Simulation summary

Crystal & Case & Functional & Remark & E_bind (E_F at Si VBM, relative to interstitial F at 6.6 Å depth in Si, positive = bound) [eV] & BE vs. interstitial F at depth 6.6 Å in Si (E_F at Si midgap, positive = bound) [eV] & Energy cost of moving the bound F to an interstitial site 6.6 Å into the Si when the Fermi level lies at the Si conduction band minimum (CBM) [eV] \\
\hline
Si dangling bond (backed by two Si and one O) with added F near the interface of La-doped HfO2/SiO2 on Si(001) & 0.4 Å into the Si from interface 4, the lower (001) face of Si against SiO2 & r²SCAN & one site in one model; the site was built around H, so may be tight; a lower structure may be missing; not checked against measurements & 3.11 & 3.49 & 3.56 \\